{"compound": "AlBiO3", "space_group": "C2/m", "method": "evGW0@r2SCAN", "computed lowest direct band-gap energy E_dir [eV]": 4.741}